DFT results

α-cristobalite SiO2(101) with 4.9 single silanols per nm², C atom (in C4FeO4; bonded to O and Fe; one of 4 alike) of the adsorbed product of the step Fe(CO)5 → Fe(CO)4* + CO, coverage 0.61 per nm² by r²SCAN ΔSCF on r²SCAN+rVV10 geometries (remark: not checked against measurements; the product may have lower forms) => initial-state part of the C 1s shift (relative to C bonded to O and Fe in gaseous Fe(CO)5, a mean over 5 such atoms) -0.69 eV
clean TiN(100) surface, C atom (in C9H24N3Zr; bonded to 2 H, N and C; C-N 1.45 Å, C-C 1.53 Å; one of 2 alike) of the adsorbed product of the step Zr(NEtMe)4 → Zr(NEtMe)3* + NEtMe*, adsorbate coverage of 0.86 per nm² by r²SCAN ΔSCF on r²SCAN+rVV10 geometries (remark: not checked against measurements; the product may have lower forms) => initial-state part of the C 1s shift (relative to C bonded to 2 H, N and C in gaseous Zr(NEtMe)4, after adding the adsorbate-free surface's work function) 0.32 eV